Computed values

Diffusion of interstitial Pd in tantalum mononitride (space group P-62m) was studied in DFT (r2SCAN), where its palladium Bader net charge in the minimum-energy state equals -0.92 e, its m_Pd, lowest-energy state equals 0 μ_B, its ground-state relaxation volume equals 20.0 Å³, its minimum Pd-N distance in the ground state equals 2.13 angstrom and its minimum Pd-Ta distance in the ground state equals 2.32 angstrom. Within DFT (r2SCAN), Pd migration by the vacancy mechanism in Ru2Al3 (space group I4/mmm) (starting from Pd on Al's site and a vacancy of Al, whose lowest pair has Pd moved to Ru's site) is found to have a palladium Bader net charge in the minimum-energy state of -1.56 e, a m_Pd, lowest-energy state of 0.01 μ_B, a ground-state relaxation volume of -6.2 Å³, a minimum Pd-Al distance in the ground state of 2.58 angstrom and a minimum Pd-Ru distance in the ground state of 2.77 angstrom.